DFT results

crystal; space group; theory; enthalpy of formation [eV atom⁻¹]
tetragonal Ag1 In3 Pd4 Sr2; P-4m2, no. 115; DFT-r2SCAN; -0.59
monoclinic Ba3 Rh4 Zn2; C2/m, no. 12; DFT-r2SCAN; -0.34
orthorhombic Ga2 Pd1 Zr1; Cmcm, no. 63; DFT-r2SCAN; -0.72
rhombohedral Al9 Rh8 Ti13; R3m, no. 160; DFT-r2SCAN; -0.80
rhombohedral ordered YGa1.5Al1.5; R-3m, no. 166; DFT-r2SCAN; -0.49
orthorhombic Cs1 O4 Pt1 Rb2; Immm, no. 71; DFT-r2SCAN; -1.21
tetragonal Hf1 N1 Ti2 Zn1; P4/mmm, no. 123; DFT-r2SCAN; -0.93
trigonal Br6 Ca1 Rb1 Tm1; P-31c, no. 163; r2SCAN+rVV10; -2.17
tetragonal Ca1 Ge1 Te2; P4/mmm, no. 123; r2SCAN+rVV10; -0.92
trigonal Al2 Nb1 Ti3; P-3m1, no. 164; DFT-r2SCAN; -0.36
monoclinic F6 K1 Na2 Zn1; P2_1/c, no. 14; DFT-r2SCAN; -2.57
monoclinic Cs1 O1 Pa1 S2; P2_1/m, no. 11; r2SCAN+rVV10; -2.32
ZrTiIr2; P4/mmm; DFT-r2SCAN; -0.95
orthorhombic O1 Ti3; Cmmm, no. 65; DFT-r2SCAN; -1.53
monoclinic Ag1 B1 O2; C2/m, no. 12; DFT-r2SCAN; -1.61
monoclinic MgAl(HPO4)(PO4)·2H2O; P2_1, no. 4; DFT-r2SCAN; -2.12
tetragonal H8 N2 O8 P2 V1; P4bm, no. 100; r2SCAN+U+rVV10; -1.53
C17H17I2N2P; P-1; r2SCAN+rVV10; 0.00
tetragonal Al1 Nb4 Sb2; I4/mcm, no. 140; DFT-r2SCAN; -0.40
monoclinic Ir1 K3 O6 Rb2; C2/m, no. 12; DFT-r2SCAN; -1.31
orthorhombic Cu4 Si2 Y1; Cmmm, no. 65; DFT-r2SCAN; -0.42
Sc6SeS3; P21/m; DFT-r2SCAN; -1.59
monoclinic Ca2 Cu3 Ge2; C2/m, no. 12; DFT-r2SCAN; -0.34
orthorhombic Au2 Mg3 Zr1; Pmc2_1, no. 26; DFT-r2SCAN; -0.47